rock-salt indium(III) phosphide (-1.5% uniaxial strain along [111]) was studied in HSE06, where its min. optical phonon freq. at Γ (imag. as negative) equals 153.8 cm^-1.

Within CAM-B3LYP, ZrTi<sub>2</sub>Sr<sub>3</sub>O<sub>9</sub> (P-3m1, trigonal) is found to have a min. optical phonon freq. at Γ (imag. as negative) of -51.93 cm^-1.

Al<sub>3</sub>PAs<sub>2</sub> (P3m1, trigonal) was studied in r2SCAN, where its min. optical phonon freq. at Γ (imag. as negative) equals 73.25 cm^-1, its orientation-averaged phonon thermal conductivity at room temperature equals 62.08 W/(m·K), its 300 K lattice thermal conductivity (LTC) transverse to the c axis equals 69.31 W/(m·K), its c-axis lattice thermal conductivity at room temperature equals 47.62 W/(m·K) and its Tr(κ<sub>L</sub>)/3 at room temperature with zero isotopic mass variance equals 62.08 W/(m·K).

TiTaMoAl (F-43m) was studied in SOGGA, where its min. optical phonon freq. at Γ (imag. as negative) equals 163.4 cm^-1.

AlGaZnS<sub>2</sub>O<sub>2</sub> (C2, monoclinic) (+2% biaxial strain in the (001) plane, other dimensions held) was studied in PBEsol, where its min. optical phonon freq. at Γ (imag. as negative) equals 102.6 cm^-1.

Sr3Al2O6 (I4/mmm) was studied in PBEsol, where its min. optical phonon freq. at Γ (imag. as negative) equals 99.15 cm^-1, its relative permittivity ε<sub>r</sub> (electronic contribution, averaged over directions) equals 3.732, its orientation-averaged phonon thermal conductivity at room temperature equals 8.157 W/(m·K), its 300 K lattice thermal conductivity (LTC) transverse to the c axis equals 9.262 W/(m·K), its c-axis lattice thermal conductivity at room temperature equals 5.946 W/(m·K) and its Tr(κ<sub>L</sub>)/3 at room temperature with zero isotopic mass variance equals 8.182 W/(m·K).

Within SevenNet-0+D3(BJ) (machine-learned potential), bismuth sulfide iodide (P3m1, trigonal) is found to have a min. optical phonon freq. at Γ (imag. as negative) of 54.81 cm^-1.

In5P4Sb (I-4) was studied in PBEsol, where its min. optical phonon freq. at Γ (imag. as negative) equals 59.78 cm^-1, its orientation-averaged phonon thermal conductivity at room temperature equals 16.19 W/(m·K), its 300 K lattice thermal conductivity (LTC) transverse to the c axis equals 16.60 W/(m·K), its c-axis lattice thermal conductivity at room temperature equals 15.36 W/(m·K) and its Tr(κ<sub>L</sub>)/3 at room temperature with zero isotopic mass variance equals 16.26 W/(m·K).

Mg8Cu2AlZn (P422) (+0.5% uniaxial strain along [001]) was studied in r2SCAN, where its min. optical phonon freq. at Γ (imag. as negative) equals 103.0 cm^-1.

Within MACE-MPA-0 (machine-learned potential), Cu<sub>2</sub>CaC<sub>2</sub> (Fddd, orthorhombic) is found to have a min. optical phonon freq. at Γ (imag. as negative) of 62.84 cm^-1.

Rb2SrCdCl6 (Fm-3m) was studied in optB88-vdW, where its min. optical phonon freq. at Γ (imag. as negative) equals -61.67 cm^-1.

Ag2HgGeS2Te2 (C2) (-4.5% uniaxial strain along [010], other dimensions held) was studied in MACE-MPA-0 (machine-learned potential), where its min. optical phonon freq. at Γ (imag. as negative) equals 24.03 cm^-1.

Within PET-OMat-S (machine-learned potential), rock-salt scandium mononitride (-1.5% biaxial strain in the (110) plane) is found to have a min. optical phonon freq. at Γ (imag. as negative) of 279.5 cm^-1.

Al<sub>3</sub>InAs<sub>2</sub>Sb<sub>2</sub> (R3m, rhombohedral) was studied in PBEsol, where its min. optical phonon freq. at Γ (imag. as negative) equals 38.62 cm^-1.

InCoSc<sub>2</sub> (P4/mmm, tetragonal) (-1% biaxial strain in the (100) plane) was studied in PBEsol, where its min. optical phonon freq. at Γ (imag. as negative) equals 105.8 cm^-1.

Within r2SCAN, SnMg<sub>2</sub>GeN<sub>4</sub> (Pmn2<sub>1</sub>, orthorhombic) (-1.5% uniaxial strain along [100], other dimensions held) is found to have a min. optical phonon freq. at Γ (imag. as negative) of 104.7 cm^-1, a relative permittivity ε<sub>r</sub> (electronic contribution, averaged over directions) of 5.057 and a long-wavelength index of refraction (isotropic average) of 2.249.

Within r2SCAN, In<sub>2</sub>ScLaO<sub>6</sub> (R-3, rhombohedral) (+1.6% uniaxial strain along [11-20], other dimensions held) is found to have a min. optical phonon freq. at Γ (imag. as negative) of 102.1 cm^-1, a relative permittivity ε<sub>r</sub> (electronic contribution, averaged over directions) of 3.892 and a long-wavelength index of refraction (isotropic average) of 1.973.

Within r2SCAN, TaLaBa<sub>2</sub>O<sub>6</sub> (R-3, rhombohedral) is found to have a min. optical phonon freq. at Γ (imag. as negative) of 32.29 cm^-1.

Within PET-OMAD-S (machine-learned potential), CuAl2Se4 (P-42m) is found to have a min. optical phonon freq. at Γ (imag. as negative) of 36.43 cm^-1.

Within r2SCAN, GeSiCSn (P-4m2, tetragonal) is found to have a min. optical phonon freq. at Γ (imag. as negative) of 51.87 cm^-1.

Within PBEsol, FeCuS (P4/nmm) (remark: doubtful) is found to have a min. optical phonon freq. at Γ (imag. as negative) of 71.34 cm^-1.

Gd3GaO (Pm-3m) (-3.6% uniaxial strain along [001]) was studied in MACE-MPA-0 (machine-learned potential) (remark: not the ground state), where its min. optical phonon freq. at Γ (imag. as negative) equals 75.56 cm^-1.

CuK<sub>2</sub>I (Cmcm, orthorhombic) was studied in PBEsol, where its min. optical phonon freq. at Γ (imag. as negative) equals 18.50 cm^-1.

Pt<sub>3</sub>Ti<sub>3</sub>GeSi<sub>2</sub> (Imm2, orthorhombic) was studied in r2SCAN, where its min. optical phonon freq. at Γ (imag. as negative) equals 102.9 cm^-1, its orientation-averaged phonon thermal conductivity at room temperature equals 22.70 W/(m·K) and its Tr(κ<sub>L</sub>)/3 at room temperature with zero isotopic mass variance equals 23.23 W/(m·K).